First-principles data

formula & case & method & remark & electric quadrupole coupling constant C_Q of the O-17 nucleus [MHz] & η (EFG) \\
\hline
InGaZnO$_{4}$ with an amorphous structure & O atom (bonded to 1 Ga and 2 Zn at 1.83 to 1.93 Å), melt-quench model no. 6, without defects & DFT (r2SCAN) & such values missed their lab check; a learned potential made the glass & 2.75 & 0.10 \\